Relaxed structures from a DFT study of Ni at the coincidence interface of Cu(111) with Al-terminated α-Al2O3(0001)

They can include metastable forms and reference structures, such as a clean host or a free molecule. Learned potentials proposed many of the starting structures, and made any amorphous part.

A periodic cell (Al32Cu94NiO48), relaxed in r2SCAN with the first 29 atoms held:
175
Lattice="8.8491 2.1896 0 -6.3208 6.5688 0 0 0 25.072" pbc="T T T"
O 0.329 1.472 20.946
O -5.209 5.547 20.946
O 1.09 8.306 20.946
O -2.054 2.278 20.986
O 4.766 2.576 20.965
O 2.378 3.343 20.965
O -0.176 3.919 20.971
O -2.837 4.761 20.971
O 4.236 5.027 20.965
O 1.584 5.838 20.986
O -0.777 6.645 20.971
O -3.319 7.209 20.986
Al 1.89 1.812 21.514
Al 6.335 2.918 21.514
Al -1.263 5.108 21.515
Al 3.155 6.215 21.514
Cu -2.489 2.88 23.58
Cu 0.013 2.957 23.582
Cu -3.765 5.079 23.582
Cu 1.279 5.161 23.58
Cu -2.58 7.284 23.58
Cu -0.038 7.289 23.582
Cu 2.517 2.939 23.73
Cu 5.046 2.898 23.73
Cu 3.817 5.109 23.73
Cu 1.235 0.764 23.788
Cu 7.571 2.875 23.788
Cu 2.574 7.307 23.788
Cu -1.263 5.108 23.91
Cu -1.25 2.213 0.649
Cu -3.776 6.543 0.649
Cu 1.237 6.565 0.649
Cu 1.249 2.205 0.689
Cu 3.777 2.182 0.662
Cu 6.315 2.164 0.689
Cu -2.557 4.341 0.686
Cu 0.047 4.37 0.686
Cu 2.532 4.394 0.662
Cu 5.071 4.366 0.662
Cu -1.28 6.611 0.687
Cu 3.817 6.573 0.689
Cu 2.529 8.756 0.732
Cu 2.521 1.446 2.721
Cu -0.002 1.459 2.748
Cu 5.047 1.464 2.746
Cu -1.262 3.648 2.726
Cu 1.275 3.644 2.746
Cu 3.791 3.643 2.724
Cu 6.328 3.641 2.72
Cu -5.053 5.83 2.747
Cu -2.527 5.827 2.725
Cu -0.008 5.833 2.726
Cu 2.525 5.841 2.719
Cu 5.05 5.821 2.745
Cu 1.257 8.019 2.746
Cu 1.26 0.722 4.809
Cu -2.528 2.909 4.793
Cu -0.006 2.913 4.797
Cu 2.525 2.913 4.798
Cu 5.049 2.914 4.798
Cu 7.579 2.915 4.808
Cu -3.795 5.105 4.796
Cu -1.269 5.102 4.8
Cu 1.26 5.11 4.792
Cu 3.787 5.102 4.795
Cu -2.539 7.289 4.793
Cu -0.006 7.289 4.795
Cu 2.521 7.293 4.806
Cu -0.007 4.368 6.85
Cu -1.273 2.183 6.882
Cu 1.258 2.181 6.862
Cu 3.763 2.176 6.863
Cu 6.311 2.178 6.857
Cu -2.54 4.376 6.851
Cu 2.528 4.387 6.855
Cu 5.055 4.358 6.856
Cu -3.803 6.569 6.885
Cu -1.271 6.562 6.85
Cu 1.255 6.562 6.881
Cu 3.786 6.567 6.855
Cu 2.518 8.751 6.87
Cu 0.009 1.439 8.93
Cu 5 1.459 8.884
Cu 3.778 3.626 8.902
Cu -1.305 3.659 8.918
Cu 1.288 3.652 8.879
Cu -5.073 5.837 8.931
Cu -0.01 5.792 8.918
Cu 5.051 5.789 8.88
Cu -2.52 5.855 8.918
Cu 1.259 8.03 8.935
Ni 2.489 1.449 8.955
Cu 6.33 3.617 8.963
Cu 2.529 5.853 8.959
Cu 0.058 2.977 10.826
Cu -3.774 5.003 10.83
Cu -0.104 7.309 10.829
Cu 2.507 2.926 10.962
Cu 5.04 2.877 10.976
Cu 3.818 5.097 10.971
Cu 1.24 0.702 11.071
Cu -2.522 2.883 11.079
Cu 7.611 2.898 11.098
Cu -1.274 5.099 11.087
Cu 1.275 5.117 11.078
Cu -2.57 7.294 11.059
Cu 2.523 7.319 11.092
Cu -0.829 2.443 12.849
Cu -3.793 6.057 12.843
Cu 0.823 6.819 12.845
Cu 3.785 3.645 12.863
Al 1.261 4.352 13.641
Al 5.67 5.488 13.642
Al -1.871 7.666 13.634
Al 2.53 8.756 13.632
O 3.373 2.265 14.341
O 0.757 2.844 14.305
O 5.198 3.971 14.344
O -4.234 4.487 14.306
O 2.808 4.701 14.349
O -0.316 7.987 14.306
O -1.062 1.158 14.369
O -1.625 3.613 14.352
O 0.211 5.54 14.351
O -2.377 6.166 14.35
O -4.783 6.906 14.367
O 2.055 7.255 14.367
Al 1.893 1.835 15.289
Al 6.312 2.906 15.29
Al -1.264 5.107 15.293
Al 3.174 6.2 15.292
Al -0.636 2.551 15.627
Al 3.793 3.647 15.63
Al -3.79 5.842 15.626
Al 0.636 6.928 15.626
O 2.879 0.807 16.545
O 0.521 1.488 16.544
O 7.3 1.893 16.544
O 4.944 2.573 16.539
O 2.287 3.188 16.539
O -0.282 4.085 16.542
O 6.71 4.275 16.545
O -2.64 4.768 16.543
O 4.148 5.181 16.54
O 1.79 5.861 16.546
O -0.869 6.468 16.543
O 3.559 7.562 16.544
Al -3.158 3.283 17.461
Al 1.264 4.379 17.461
Al -6.32 6.567 17.452
Al -1.897 7.66 17.461
Al 1.897 1.824 17.903
Al 6.321 2.918 17.903
Al -1.263 5.108 17.905
Al 3.162 6.202 17.904
O -0.975 1.038 18.756
O 3.45 2.13 18.765
O 0.854 3.017 18.758
O -1.776 3.611 18.766
O 5.28 4.11 18.765
O -4.132 4.32 18.759
O 2.65 4.704 18.765
O 0.289 5.412 18.766
O -2.304 6.3 18.766
O -4.932 6.894 18.757
O 2.118 7.392 18.757
O -0.511 7.987 18.759
Al -0.634 2.554 19.8
Al 3.793 3.648 19.809
Al -3.79 5.84 19.8
Al 0.635 6.93 19.8
Al 4.432 1.1 20.038
Al 1.266 4.37 20.038
Al 5.681 5.476 20.038
Al -6.32 6.568 20.023

A periodic cell (Al32Cu94NiO48), relaxed in r2SCAN with the first 29 atoms held:
175
Lattice="8.8491 2.1896 0 -6.3208 6.5688 0 0 0 25.072" pbc="T T T"
O 0.329 1.472 20.946
O -5.209 5.547 20.946
O 1.09 8.306 20.946
O -2.054 2.278 20.986
O 4.766 2.576 20.965
O 2.378 3.343 20.965
O -0.176 3.919 20.971
O -2.837 4.761 20.971
O 4.236 5.027 20.965
O 1.584 5.838 20.986
O -0.777 6.645 20.971
O -3.319 7.209 20.986
Al 1.89 1.812 21.514
Al 6.335 2.918 21.514
Al -1.263 5.108 21.515
Al 3.155 6.215 21.514
Cu -2.489 2.88 23.58
Cu 0.013 2.957 23.582
Cu -3.765 5.079 23.582
Cu 1.279 5.161 23.58
Cu -2.58 7.284 23.58
Cu -0.038 7.289 23.582
Cu 2.517 2.939 23.73
Cu 5.046 2.898 23.73
Cu 3.817 5.109 23.73
Cu 1.235 0.764 23.788
Cu 7.571 2.875 23.788
Cu 2.574 7.307 23.788
Cu -1.263 5.108 23.91
Cu -1.248 2.214 0.649
Cu -3.775 6.543 0.65
Cu 1.238 6.566 0.649
Cu 1.25 2.206 0.69
Cu 3.779 2.182 0.663
Cu 6.316 2.165 0.689
Cu -2.556 4.342 0.687
Cu 0.048 4.371 0.688
Cu 2.533 4.395 0.662
Cu 5.072 4.367 0.663
Cu -6.318 6.568 0.733
Cu -1.278 6.611 0.687
Cu 3.819 6.574 0.689
Cu 2.524 1.448 2.722
Cu 0.002 1.462 2.749
Cu 5.051 1.465 2.748
Cu -1.26 3.65 2.728
Cu 1.278 3.647 2.747
Cu 3.794 3.645 2.725
Cu 6.331 3.643 2.722
Cu -5.05 5.831 2.749
Cu -2.524 5.829 2.727
Cu -0.005 5.835 2.728
Cu 2.527 5.843 2.72
Cu 5.053 5.823 2.747
Cu 1.26 8.021 2.748
Cu 1.265 0.724 4.811
Cu -2.524 2.912 4.796
Cu -0.003 2.917 4.798
Cu 2.53 2.915 4.799
Cu 5.054 2.918 4.8
Cu 7.585 2.918 4.81
Cu -3.79 5.106 4.797
Cu -1.264 5.106 4.802
Cu 1.265 5.112 4.795
Cu 3.79 5.104 4.797
Cu -2.535 7.292 4.795
Cu -0.001 7.292 4.798
Cu 2.525 7.294 4.809
Cu -1.267 2.186 6.885
Cu 1.258 2.184 6.861
Cu 3.775 2.183 6.861
Cu 6.317 2.182 6.86
Cu -2.533 4.379 6.856
Cu -0.002 4.372 6.854
Cu 2.533 4.387 6.86
Cu 5.061 4.364 6.862
Cu -3.795 6.565 6.885
Cu -1.265 6.566 6.857
Cu 1.26 6.565 6.884
Cu 3.792 6.568 6.856
Cu 2.524 8.753 6.877
Cu 0.006 1.442 8.94
Cu 5.016 1.463 8.893
Cu 3.789 3.64 8.912
Cu -1.294 3.66 8.923
Cu 1.291 3.665 8.888
Cu -5.073 5.83 8.937
Cu -0.002 5.798 8.925
Cu 5.06 5.799 8.888
Cu -2.504 5.853 8.934
Cu 1.263 8.031 8.942
Cu 2.503 1.445 8.972
Cu 6.332 3.623 8.967
Cu 2.535 5.855 8.962
Cu 0.063 2.985 10.836
Cu -3.763 5.02 10.838
Cu -0.107 7.312 10.843
Cu 2.511 2.915 10.989
Cu 5.035 2.871 10.983
Cu 3.825 5.102 10.978
Cu 1.258 0.702 11.103
Cu -2.518 2.888 11.08
Cu 7.617 2.9 11.098
Cu -1.276 5.119 11.098
Cu 1.28 5.122 11.081
Ni -2.549 7.296 11.062
Cu 2.524 7.32 11.091
Cu -3.776 6.066 12.849
Cu -0.83 2.438 12.851
Cu 3.788 3.638 12.868
Cu 0.828 6.82 12.85
Al 1.261 4.35 13.642
Al 5.67 5.489 13.642
Al -6.319 6.566 13.639
Al -1.877 7.664 13.591
O 3.378 2.262 14.343
O 0.757 2.842 14.304
O -1.625 3.613 14.35
O 5.199 3.973 14.343
O -4.235 4.49 14.301
O 2.81 4.701 14.345
O 0.212 5.539 14.349
O -0.323 7.984 14.295
O -1.063 1.157 14.369
O -2.375 6.172 14.354
O -4.784 6.905 14.372
O 2.055 7.255 14.37
Al 1.897 1.835 15.289
Al 6.308 2.9 15.285
Al -1.265 5.11 15.29
Al 3.175 6.199 15.292
Al -0.637 2.55 15.629
Al 3.794 3.644 15.628
Al -3.788 5.844 15.626
Al 0.633 6.928 15.624
O 2.878 0.807 16.548
O 0.521 1.488 16.544
O 7.299 1.892 16.541
O 4.944 2.572 16.539
O 2.287 3.188 16.538
O -0.282 4.085 16.541
O 6.709 4.274 16.544
O -2.64 4.767 16.541
O 4.148 5.18 16.538
O 1.79 5.86 16.544
O -0.868 6.468 16.543
O 3.561 7.561 16.544
Al -3.158 3.282 17.46
Al 1.264 4.379 17.459
Al -1.896 7.66 17.46
Al 2.529 8.756 17.451
Al 1.897 1.823 17.903
Al 6.32 2.917 17.901
Al -1.263 5.107 17.904
Al 3.162 6.202 17.903
O -0.976 1.037 18.756
O 3.45 2.13 18.765
O 0.854 3.017 18.758
O -1.776 3.61 18.765
O 5.28 4.11 18.765
O -4.132 4.319 18.759
O 2.65 4.704 18.765
O 0.289 5.412 18.766
O -2.303 6.3 18.766
O -4.932 6.893 18.757
O 2.117 7.392 18.756
O -0.511 7.987 18.758
Al -0.634 2.553 19.799
Al 3.793 3.648 19.808
Al -3.79 5.84 19.799
Al 0.634 6.93 19.799
Al 4.432 1.1 20.037
Al 1.266 4.37 20.037
Al 5.681 5.476 20.038
Al -6.32 6.568 20.022

A periodic cell (Al32Cu94NiO48), relaxed in r2SCAN with the first 29 atoms held:
175
Lattice="8.8491 2.1896 0 -6.3208 6.5688 0 0 0 25.072" pbc="T T T"
O 0.329 1.472 20.946
O -5.209 5.547 20.946
O 1.09 8.306 20.946
O -2.054 2.278 20.986
O 4.766 2.576 20.965
O 2.378 3.343 20.965
O -0.176 3.919 20.971
O -2.837 4.761 20.971
O 4.236 5.027 20.965
O 1.584 5.838 20.986
O -0.777 6.645 20.971
O -3.319 7.209 20.986
Al 1.89 1.812 21.514
Al 6.335 2.918 21.514
Al -1.263 5.108 21.515
Al 3.155 6.215 21.514
Cu -2.489 2.88 23.58
Cu 0.013 2.957 23.582
Cu -3.765 5.079 23.582
Cu 1.279 5.161 23.58
Cu -2.58 7.284 23.58
Cu -0.038 7.289 23.582
Cu 2.517 2.939 23.73
Cu 5.046 2.898 23.73
Cu 3.817 5.109 23.73
Cu 1.235 0.764 23.788
Cu 7.571 2.875 23.788
Cu 2.574 7.307 23.788
Cu -1.263 5.108 23.91
Cu -1.252 2.217 0.648
Cu -3.778 6.546 0.649
Cu 1.235 6.569 0.649
Cu -0.001 0.002 0.731
Cu 1.247 2.209 0.689
Cu 3.776 2.185 0.662
Cu 6.313 2.168 0.689
Cu -2.559 4.344 0.685
Cu 0.046 4.373 0.687
Cu 2.53 4.397 0.661
Cu 5.069 4.369 0.663
Cu -1.282 6.614 0.685
Cu 3.815 6.576 0.689
Cu -0.004 1.466 2.747
Cu 2.518 1.454 2.72
Cu 5.044 1.47 2.744
Cu 6.325 3.647 2.72
Cu -1.265 3.654 2.725
Cu 1.272 3.652 2.745
Cu 3.787 3.65 2.724
Cu -5.056 5.836 2.747
Cu -2.531 5.833 2.725
Cu -0.011 5.84 2.725
Cu 2.521 5.848 2.72
Cu 5.048 5.829 2.744
Cu 1.255 8.026 2.745
Cu 1.257 0.732 4.809
Cu -2.533 2.918 4.792
Cu -0.012 2.924 4.795
Cu 2.52 2.923 4.798
Cu 5.046 2.925 4.795
Cu 7.577 2.924 4.807
Cu -3.799 5.114 4.798
Cu -1.274 5.112 4.798
Cu 1.254 5.12 4.792
Cu 3.783 5.112 4.795
Cu -2.544 7.299 4.791
Cu -0.01 7.3 4.794
Cu 2.517 7.303 4.808
Cu -0.015 4.381 6.849
Cu -1.275 6.574 6.848
Cu -1.28 2.194 6.88
Cu 1.246 2.196 6.86
Cu 3.763 2.194 6.856
Cu 6.307 2.192 6.853
Cu 8.835 2.199 6.878
Cu -2.544 4.384 6.852
Cu 2.521 4.4 6.855
Cu 5.048 4.372 6.859
Cu -3.807 6.576 6.882
Cu 1.25 6.576 6.88
Cu 3.78 6.579 6.858
Cu -0.012 1.464 8.948
Cu 5.006 1.472 8.881
Cu 3.77 3.65 8.91
Cu -1.308 3.664 8.922
Cu 1.274 3.68 8.881
Cu -5.088 5.849 8.939
Cu -0.017 5.808 8.917
Cu 5.046 5.807 8.883
Cu -2.518 5.86 8.918
Cu 1.25 8.045 8.935
Cu 2.484 1.462 8.97
Cu 6.316 3.633 8.96
Cu 2.521 5.867 8.965
Ni 0.041 3.01 10.813
Cu -3.784 5.022 10.829
Cu -0.112 7.319 10.836
Cu 5.023 2.889 10.969
Cu 2.467 2.959 10.993
Cu 3.813 5.113 10.979
Cu 1.208 0.745 11.121
Cu -2.514 2.899 11.084
Cu 7.596 2.913 11.079
Cu -1.283 5.107 11.079
Cu 1.248 5.126 11.077
Cu -2.58 7.309 11.081
Cu 2.514 7.332 11.092
Cu -0.798 2.4 12.831
Cu -3.797 6.057 12.849
Cu 0.83 6.83 12.847
Cu 3.794 3.643 12.866
Al -3.169 3.295 13.644
Al 1.254 4.344 13.629
Al -6.316 6.565 13.639
Al -1.87 7.666 13.641
O 3.375 2.264 14.348
O 0.76 2.84 14.31
O -1.616 3.61 14.347
O 5.2 3.97 14.345
O -4.23 4.483 14.303
O 2.805 4.698 14.339
O 0.213 5.54 14.344
O -2.376 6.163 14.349
O -0.314 7.986 14.307
O -1.062 1.156 14.37
O -4.781 6.903 14.375
O 2.057 7.254 14.371
Al 1.895 1.833 15.294
Al 6.313 2.905 15.293
Al -1.26 5.104 15.289
Al 3.176 6.194 15.288
Al -0.634 2.551 15.625
Al 3.793 3.645 15.629
Al -3.788 5.838 15.629
Al 0.638 6.925 15.626
O 2.88 0.804 16.548
O 0.521 1.486 16.546
O 7.301 1.891 16.544
O 4.945 2.572 16.541
O 2.289 3.186 16.541
O -0.28 4.084 16.542
O 6.712 4.274 16.546
O -2.638 4.766 16.542
O 4.149 5.179 16.538
O 1.792 5.857 16.544
O -0.868 6.467 16.541
O 3.56 7.558 16.544
Al -3.157 3.281 17.461
Al 1.265 4.378 17.461
Al -1.895 7.659 17.461
Al 2.53 8.755 17.452
Al 1.898 1.823 17.905
Al 6.322 2.917 17.904
Al -1.262 5.106 17.904
Al 3.162 6.201 17.902
O -0.975 1.037 18.757
O 3.451 2.129 18.766
O 0.854 3.016 18.759
O -1.775 3.61 18.766
O 5.28 4.109 18.765
O -4.132 4.319 18.758
O 2.651 4.703 18.765
O 0.29 5.412 18.766
O -2.302 6.299 18.766
O -4.931 6.892 18.757
O 2.118 7.391 18.757
O -0.511 7.986 18.759
Al -0.634 2.553 19.8
Al 3.793 3.648 19.809
Al -3.79 5.84 19.8
Al 0.635 6.93 19.8
Al 4.433 1.099 20.038
Al 1.267 4.369 20.038
Al 5.682 5.476 20.038
Al -6.32 6.568 20.023

A periodic cell (Al32Cu94NiO48), relaxed in r2SCAN with the first 29 atoms held:
175
Lattice="8.8491 2.1896 0 -6.3208 6.5688 0 0 0 25.072" pbc="T T T"
O 0.329 1.472 20.946
O -5.209 5.547 20.946
O 1.09 8.306 20.946
O -2.054 2.278 20.986
O 4.766 2.576 20.965
O 2.378 3.343 20.965
O -0.176 3.919 20.971
O -2.837 4.761 20.971
O 4.236 5.027 20.965
O 1.584 5.838 20.986
O -0.777 6.645 20.971
O -3.319 7.209 20.986
Al 1.89 1.812 21.514
Al 6.335 2.918 21.514
Al -1.263 5.108 21.515
Al 3.155 6.215 21.514
Cu -2.489 2.88 23.58
Cu 0.013 2.957 23.582
Cu -3.765 5.079 23.582
Cu 1.279 5.161 23.58
Cu -2.58 7.284 23.58
Cu -0.038 7.289 23.582
Cu 2.517 2.939 23.73
Cu 5.046 2.898 23.73
Cu 3.817 5.109 23.73
Cu 1.235 0.764 23.788
Cu 7.571 2.875 23.788
Cu 2.574 7.307 23.788
Cu -1.263 5.108 23.91
Cu -1.246 2.218 0.648
Cu -3.772 6.548 0.649
Cu 1.24 6.57 0.649
Cu 0.005 0.003 0.732
Cu 1.252 2.21 0.689
Cu 3.781 2.187 0.663
Cu 6.318 2.169 0.689
Cu -2.554 4.346 0.688
Cu 0.051 4.375 0.686
Cu 2.536 4.399 0.662
Cu 5.074 4.371 0.661
Cu -1.277 6.615 0.686
Cu 3.821 6.578 0.689
Cu 0.006 1.469 2.748
Cu 2.528 1.456 2.72
Cu 5.055 1.472 2.745
Cu -1.254 3.658 2.726
Cu 1.282 3.654 2.745
Cu 3.798 3.653 2.723
Cu 6.336 3.651 2.719
Cu -5.045 5.839 2.748
Cu -2.521 5.836 2.726
Cu -0.001 5.843 2.726
Cu 5.058 5.83 2.746
Cu 2.532 5.851 2.72
Cu 1.265 8.029 2.746
Cu 1.272 0.736 4.808
Cu -2.517 2.922 4.794
Cu 0.004 2.929 4.796
Cu 2.536 2.927 4.796
Cu 5.062 2.93 4.794
Cu 7.591 2.929 4.807
Cu -3.784 5.117 4.797
Cu -1.259 5.116 4.8
Cu 1.27 5.124 4.792
Cu 3.796 5.116 4.797
Cu -2.529 7.303 4.792
Cu 0.006 7.303 4.794
Cu 2.532 7.307 4.809
Cu 0.007 0.015 6.875
Cu -1.259 2.201 6.883
Cu 1.267 2.202 6.857
Cu 3.784 2.2 6.854
Cu 6.327 2.197 6.853
Cu -2.524 4.39 6.854
Cu 0.006 4.386 6.852
Cu 2.539 4.405 6.858
Cu 5.067 4.377 6.859
Cu -3.786 6.581 6.882
Cu -1.256 6.581 6.85
Cu 1.271 6.58 6.882
Cu 3.8 6.585 6.859
Cu 0.018 1.468 8.941
Cu 5.03 1.482 8.88
Cu -1.28 3.676 8.927
Cu 1.3 3.685 8.888
Cu 3.792 3.657 8.912
Cu 0.011 5.819 8.919
Cu 5.07 5.813 8.884
Cu -5.062 5.855 8.941
Cu -2.492 5.868 8.92
Cu 1.278 8.053 8.934
Cu 2.513 1.47 8.964
Cu 6.344 3.64 8.959
Cu 2.547 5.877 8.967
Cu -3.755 5.029 10.83
Cu -0.082 7.338 10.829
Cu 0.094 3.007 10.851
Ni 2.524 2.975 10.938
Cu 5.048 2.905 10.965
Cu 3.837 5.115 10.984
Cu 1.258 0.752 11.108
Cu -2.5 2.91 11.075
Cu 7.625 2.921 11.087
Cu -1.253 5.134 11.084
Cu 1.301 5.136 11.082
Cu -2.558 7.335 11.087
Cu 2.539 7.348 11.105
Cu -0.829 2.437 12.85
Cu -3.795 6.068 12.847
Cu 0.823 6.817 12.848
Cu 3.792 3.625 12.856
Al 1.265 4.341 13.632
Al 5.667 5.486 13.639
Al -1.876 7.667 13.644
Al 2.529 8.752 13.635
O 0.755 2.841 14.31
O 5.195 3.966 14.337
O -4.235 4.485 14.305
O 2.807 4.697 14.348
O 0.213 5.533 14.344
O -2.378 6.162 14.35
O -0.317 7.983 14.304
O -1.064 1.155 14.367
O 3.369 2.263 14.351
O -1.628 3.609 14.351
O -4.786 6.903 14.373
O 2.053 7.252 14.369
Al 1.889 1.833 15.295
Al 6.31 2.904 15.289
Al -1.262 5.103 15.29
Al 3.173 6.195 15.291
Al -0.637 2.549 15.627
Al 3.79 3.645 15.629
Al -3.792 5.838 15.628
Al 0.636 6.924 15.626
O 2.877 0.803 16.548
O 0.518 1.486 16.546
O 7.298 1.891 16.543
O 4.943 2.571 16.538
O 2.286 3.185 16.543
O -0.283 4.083 16.542
O 6.708 4.273 16.543
O -2.64 4.766 16.542
O 4.148 5.179 16.539
O 1.789 5.858 16.546
O -0.87 6.466 16.54
O 3.558 7.558 16.545
Al 1.263 4.378 17.461
Al 5.69 5.47 17.461
Al -1.897 7.658 17.46
Al 2.528 8.754 17.453
Al 1.897 1.823 17.905
Al 6.32 2.916 17.903
Al -1.264 5.106 17.904
Al 3.161 6.2 17.904
O -0.977 1.037 18.756
O 3.45 2.129 18.766
O 0.853 3.016 18.76
O -1.776 3.609 18.765
O 5.279 4.109 18.765
O -4.133 4.319 18.759
O 2.649 4.703 18.765
O 0.289 5.412 18.766
O -2.304 6.299 18.766
O -4.933 6.892 18.758
O 2.117 7.391 18.757
O -0.512 7.985 18.758
Al -0.634 2.553 19.8
Al 3.793 3.648 19.809
Al -3.79 5.84 19.8
Al 0.634 6.93 19.8
Al 4.432 1.099 20.038
Al 1.266 4.369 20.038
Al 5.681 5.476 20.038
Al -6.32 6.568 20.023

A periodic cell (Al32Cu94NiO48), relaxed in r2SCAN with the first 29 atoms held:
175
Lattice="8.8491 2.1896 0 -6.3208 6.5688 0 0 0 25.072" pbc="T T T"
O 0.329 1.472 20.946
O -5.209 5.547 20.946
O 1.09 8.306 20.946
O -2.054 2.278 20.986
O 4.766 2.576 20.965
O 2.378 3.343 20.965
O -0.176 3.919 20.971
O -2.837 4.761 20.971
O 4.236 5.027 20.965
O 1.584 5.838 20.986
O -0.777 6.645 20.971
O -3.319 7.209 20.986
Al 1.89 1.812 21.514
Al 6.335 2.918 21.514
Al -1.263 5.108 21.515
Al 3.155 6.215 21.514
Cu -2.489 2.88 23.58
Cu 0.013 2.957 23.582
Cu -3.765 5.079 23.582
Cu 1.279 5.161 23.58
Cu -2.58 7.284 23.58
Cu -0.038 7.289 23.582
Cu 2.517 2.939 23.73
Cu 5.046 2.898 23.73
Cu 3.817 5.109 23.73
Cu 1.235 0.764 23.788
Cu 7.571 2.875 23.788
Cu 2.574 7.307 23.788
Cu -1.263 5.108 23.91
Cu -1.252 2.209 0.649
Cu -3.779 6.538 0.649
Cu 1.234 6.561 0.648
Cu 1.246 2.202 0.689
Cu 3.775 2.178 0.662
Cu 6.313 2.161 0.689
Cu -2.56 4.337 0.686
Cu 0.044 4.365 0.686
Cu 2.53 4.389 0.662
Cu 5.068 4.362 0.663
Cu -1.283 6.607 0.687
Cu 3.814 6.569 0.689
Cu 2.527 8.753 0.732
Cu 2.516 1.439 2.719
Cu -0.006 1.451 2.748
Cu 5.042 1.456 2.746
Cu -1.267 3.64 2.726
Cu 1.27 3.637 2.746
Cu 3.786 3.635 2.725
Cu 6.324 3.633 2.721
Cu -5.057 5.822 2.747
Cu -2.532 5.819 2.726
Cu -0.013 5.825 2.725
Cu 2.519 5.833 2.72
Cu 5.045 5.814 2.745
Cu 1.253 8.011 2.746
Cu 1.254 0.71 4.807
Cu -2.536 2.897 4.793
Cu -0.014 2.902 4.795
Cu 2.518 2.901 4.797
Cu 5.044 2.904 4.798
Cu 7.574 2.902 4.808
Cu -3.801 5.092 4.797
Cu -1.276 5.09 4.8
Cu 1.252 5.099 4.793
Cu 3.779 5.09 4.799
Cu -2.547 7.278 4.792
Cu -0.014 7.278 4.794
Cu 2.515 7.28 4.806
Cu -1.282 2.165 6.881
Cu 1.244 2.166 6.857
Cu 3.758 2.166 6.859
Cu 6.303 2.163 6.856
Cu 5.046 4.346 6.861
Cu -2.547 4.357 6.853
Cu -0.016 4.35 6.85
Cu 2.517 4.37 6.858
Cu -3.811 6.546 6.883
Cu -1.282 6.546 6.851
Cu 1.245 6.547 6.879
Cu 3.778 6.553 6.86
Cu 2.511 8.734 6.873
Cu -0.012 1.412 8.935
Cu 5 1.439 8.883
Cu -1.31 3.631 8.92
Cu 1.274 3.639 8.886
Cu 3.768 3.616 8.912
Cu -5.09 5.812 8.948
Cu -2.523 5.821 8.924
Cu -0.021 5.773 8.917
Cu 5.042 5.778 8.889
Cu 1.244 8.009 8.936
Cu 2.48 1.422 8.972
Cu 6.314 3.599 8.965
Cu 2.513 5.833 8.957
Cu 0.052 2.931 10.826
Cu -0.119 7.28 10.834
Cu -3.799 4.997 10.85
Cu 5.019 2.849 10.981
Cu 2.481 2.891 11.003
Cu 3.798 5.079 10.966
Ni 1.209 0.661 11.059
Cu -2.545 2.863 11.081
Cu 7.599 2.88 11.093
Cu -1.286 5.064 11.078
Cu 1.256 5.092 11.079
Cu -2.59 7.269 11.072
Cu 2.504 7.299 11.086
Cu -0.839 2.435 12.848
Cu -3.803 6.092 12.845
Cu 0.825 6.806 12.845
Cu 3.79 3.648 12.867
Al 0.012 0.005 13.611
Al 4.45 1.104 13.638
Al 1.262 4.352 13.646
Al 5.67 5.492 13.645
O 3.374 2.269 14.348
O 0.758 2.845 14.309
O -1.623 3.614 14.349
O 5.2 3.973 14.346
O -4.232 4.49 14.309
O 2.811 4.704 14.347
O -2.376 6.166 14.341
O -0.314 7.989 14.303
O -1.057 1.156 14.367
O 0.213 5.541 14.354
O -4.783 6.908 14.377
O 2.058 7.262 14.358
Al 1.894 1.837 15.294
Al 6.317 2.907 15.289
Al -1.263 5.109 15.292
Al 3.174 6.205 15.289
Al -0.633 2.551 15.626
Al 3.796 3.65 15.633
Al -3.791 5.843 15.626
Al 0.638 6.931 15.623
O 2.881 0.807 16.546
O 0.522 1.49 16.547
O 7.301 1.894 16.543
O 4.947 2.574 16.54
O 2.289 3.19 16.541
O -0.281 4.086 16.542
O 6.712 4.277 16.544
O -2.639 4.77 16.541
O 4.149 5.184 16.54
O 1.791 5.862 16.543
O -0.868 6.471 16.54
O 3.559 7.563 16.545
Al -3.157 3.284 17.46
Al 1.265 4.381 17.46
Al -6.319 6.568 17.452
Al -1.895 7.661 17.461
Al 1.898 1.825 17.905
Al 6.322 2.918 17.903
Al -1.262 5.109 17.904
Al 3.163 6.203 17.903
O -0.975 1.038 18.757
O 3.451 2.131 18.766
O 0.854 3.018 18.759
O -1.775 3.611 18.765
O 5.28 4.111 18.765
O -4.131 4.321 18.759
O 2.65 4.705 18.765
O 0.29 5.414 18.765
O -2.303 6.301 18.766
O -4.931 6.894 18.758
O 2.118 7.393 18.757
O -0.511 7.987 18.759
Al -0.634 2.554 19.799
Al 3.793 3.649 19.809
Al -3.79 5.841 19.8
Al 0.635 6.931 19.8
Al 4.433 1.1 20.038
Al 1.267 4.37 20.038
Al 5.682 5.476 20.038
Al -6.32 6.568 20.023
